First-principles data

formula; symmetry; system; functional; K0 [GPa]
LaSi; Cmcm, orthorhombic; -; r2SCAN meta-GGA; 70
Ge11Si5O32; P-4, tetragonal; -; r2SCAN meta-GGA; 28
Pt2Ag; P-3m1, trigonal; -; r2SCAN+D4; 216
Li2Sr2Mg2SiTe3; P-3m1, trigonal; -; r2SCAN meta-GGA; 38
ReAu3AlSi; P21/m; -; r2SCAN meta-GGA; 171
TiBi2; Fddd; -; r2SCAN meta-GGA; 79
MgGa3Ru4(BO3)8; R-3, rhombohedral; -; r2SCAN meta-GGA; 206
FeCu2Al7; P4/mnc, tetragonal; -; r2SCAN meta-GGA; 123
PdSnS; Pca21, orthorhombic; -; r2SCAN+rVV10; 110
Rh5Cd2B2As; P4/mbm, tetragonal; -; DFT-LDA; 224
KY2Th6Al14Te2; R-3m; -; r2SCAN meta-GGA; 68
NaInGe2; C2221, orthorhombic; -; r2SCAN+rVV10; 51
Tl2SnB6O12; R-3; -; r2SCAN meta-GGA; 45
Sc3Hf2Hg2B8; P-3m1; -; r2SCAN meta-GGA; 149
KAsF6; R-3m, rhombohedral; -; r2SCAN meta-GGA; 22
CsKLa2Mg8Al8N16; I4/m, tetragonal; spin polarisation off; r2SCAN meta-GGA; 128